First-principles data

Within r2SCAN, ordered ScSe0.8S0.2 in I4/m is found to have an atomic volume of 20 A^3/atom.

Within Boltzmann equation in r²SCAN, AgMg2GaS4 in I-42m is found to have a lattice thermal conductivity anisotropy ratio κ_max/κ_min at 300 K (BTE, r2SCAN) of 1.20, a lattice thermal conductivity along the least conductive direction at 300 K (BTE, r2SCAN) of 2.99 W m-1 K-1, a mean phonon Γ/ω (r2SCAN, 300 K) of 2.0 % and a mean κ_lat at T = 300 K obtained by solving the phonon Boltzmann equation with r2SCAN force constants of 3.38 W m-1 K-1.

Within r2SCAN, Lu2Co3Al in R-3m (no spin) is found to have a formation enthalpy of -0.2 eV/atom.

Within the bands' velocities (r²SCAN, with PBEsol's spin-orbit correction), ordered Hf0.25Zr0.75N in R-3m is found to have an unscreened free-carrier plasma energy (r2SCAN meta-GGA, any SOC correction included) of 7.97 eV.

Ni11NbO8(BO3)4 in Pmc21 was studied in r²SCAN+U (remark: the magnetic order is undecided), where its max. atomic moment equals 1.69 μB, its saturation magnetisation μ_0M_s equals 0.03 T and its energy by which FM order is favored over the best competing order equals -14 meV per magnetic atom.

Within HSE06, Bi2SeS2 in R-3m is found to have a computed Eg of 1.4 eV.

Within r2SCAN, PrSi in Pnma is found to have a clean-limit λL (r2SCAN, SOC-corrected where applicable) of 73 nm, a ξ_clean (r²SCAN, incl. spin-orbit coupling correction, if any) of 1313 nm, a r2SCAN λ⟨ω²⟩ with spin-orbit correction where applied of 171 meV² and a logarithmic moment ω_log of the Eliashberg spectral function at the r2SCAN level, after any spin-orbit correction of 16.3 meV.

Within rev-vdW-DF2, FeSbTe in P2_1/c is found to have an atomic volume of 20 A^3/atom.

RbScO2 in R-3m was studied in r2SCAN, where its κL along the highest-κ direction at 300 K (r2SCAN, BTE) equals 9.80 W m-1 K-1 and its relative increase in r²SCAN κ_lat at T = 300 K on removing phonon-isotope scattering equals 0.6 %.

BeSO4 in I-4 was studied in r²SCAN+rVV10, where its crystal density equals 2.58 g cm⁻³, its energy relative to competing phases equals -174 meV atom⁻¹ and its atomisation energy per atom equals 5.08 eV/atom. When BeSO4 (I-4) is measured, the density is 2.54 g/cm³ (298 K, X-ray density, ambient temperature, crystallographic).

SmFe2Co2B in Cmm2 was studied in r2SCAN, where its crystal density equals 8.25 g cm⁻³, its energy relative to competing phases equals 114 meV atom⁻¹ and its electronic density of states at the Fermi level N(EF) equals 0.39 per eV per atom.

Within r2SCAN, Mg2Cd3Se5 in Cmc21 is found to have an atomic volume of 28 A^3/atom.

Within HSE06, CuHg2AlSe4 in I-4 is found to have a computed Eg of 0.9 eV.

Within r²SCANh, scheelite-type SrWO4 is found to have a computed Eg of 5.9 eV.

brownmillerite Ba2In2O5 was studied in G0W0@r²SCAN, before the exciton, where its computed Eg (G0W0, no excitonic correction) equals 2.67 eV.

delafossite CuInO2 was studied in Kwant, on bands from HSE06 with spin-orbit coupling (remark: or more, for an indirect gap, without phonons), where its area-specific tunnel resistance at V = 0 equals 5 log₁₀ of Ω cm².

Rb2PtC2 in P-3m1 was studied in r2SCAN, where its crystal density equals 4.93 g cm⁻³, its energy relative to competing phases equals -50 meV atom⁻¹ and its atomisation energy per atom equals 4.64 eV/atom.

Mg2CdS3 in Cmc2_1 (temperature: 300) was studied in Boltzmann equation in r²SCAN+rVV10, where its mean κ_lat at T = 300 K obtained by solving the phonon Boltzmann equation with r2SCAN force constants equals 8.27 W m-1 K-1, its lattice thermal conductivity along the least conductive direction at 300 K (BTE, r2SCAN) equals 7.55 W m-1 K-1, its lattice thermal conductivity anisotropy ratio κ_max/κ_min at 300 K (BTE, r2SCAN) equals 1.24, its mean phonon Γ/ω at 300 K (r2SCAN BTE) equals 1.12 % and its off-diagonal share of the lattice thermal conductivity at 300 K from r2SCAN Boltzmann transport equals 1.83 %.

ScZr4N4 in I4/m was studied in r2SCAN, where its net transport spin polarization along the majority-spin direction equals 0.00 %, its lowest intraband plasma frequency over all polarization directions equals 3.53 eV, its free-carrier plasma frequency along the direction where it is highest equals 4.77 eV, its ρ × λ equals 15.8 10⁻¹⁶ Ω m², its ρ × λ (best axis) equals 12.7 10⁻¹⁶ Ω m² and its ρλ along the worst axis equals 18.1 10⁻¹⁶ Ω m².

Zr2MoRu in Fm-3m was studied in r2SCAN, where its formation enthalpy equals -0.3 eV/atom.

Within r2SCAN, ZrFe4Si2 in Pnnm is found to have a formation enthalpy of -0.4 eV/atom.

Within r2SCAN, a (131)-oriented surface of LiSr2Fe2N3 in C2/c is found to have a γ_surf of 1.2 J m⁻².

Within r2SCAN, Ca3MoO6 in R-3 is found to have a crystal density of 3.76 g cm⁻³, an energy relative to competing phases of -1 meV atom⁻¹ and an atomisation energy per atom of 5.83 eV/atom.

Within r2SCAN, a (111)-oriented surface of TaNi4P2 in P4_2/mnm (no spin) is found to have a workfunction of 4.7 eV.

WMo2MnB4 in Amm2 was studied in r2SCAN, where its crystal density equals 9.87 g cm⁻³, its energy relative to competing phases equals 24 meV atom⁻¹, its atomisation energy per atom equals 6.36 eV/atom and its electronic density of states at the Fermi level N(EF) equals 0.37 per eV per atom.

CaTi4O9 in P4/n was studied in r²SCAN+rVV10, where its crystal density equals 3.83 g cm⁻³, its energy relative to competing phases equals 122 meV atom⁻¹ and its atomisation energy per atom equals 6.70 eV/atom.

Within HSE06+D3, NbI2Cl2 in Immm (temperature: 300) is found to have a lattice thermal conductivity along the most conductive direction at 300 K from the Boltzmann transport equation with HSE06 of 4.37 W m-1 K-1, an isotopically pure mean κL at 300 K (HSE06, BTE) of 2.21 W m-1 K-1, a 4ph share of the total scattering rate of heat-carrying phonons at 300 K (HSE06 phonon BTE) of 17.9 %, a HSE06 BTE mean free path Λ50 at 50% thermal conductivity accumulation at 300 K of 27.1 nm, a lattice thermal conductivity along the a axis at 300 K from the Boltzmann transport equation with HSE06 of 4.37 W m-1 K-1 and a b-axis lattice thermal conductivity at 300 K (HSE06, phonon BTE) of 1.20 W m-1 K-1.

Within r2SCAN, a (110)-oriented surface of ScHfSi2 in Amm2 is found to have a workfunction of 4.1 eV.

Within r²SCAN, from the Fermi surface, SrGaGe in P6_3/mmc is found to have an average unscreened plasma frequency of 2.83 eV.

Within r²SCAN's bands fitted to HSE06's (with spin-orbit coupling), Zn3V2O8 in Cmce is found to have an Eg used (HSE06+SOC) of 4.51 eV.

Mo2O3 in C2/m was studied in HSE06, where its computed Eg equals 0.0 eV.

HfTa3Si2 in Fmm2 was studied in anisotropic Eliashberg theory in r²SCAN, where its superconducting transition temperature from anisotropic Eliashberg theory with the r2SCAN functional equals 0.6 K.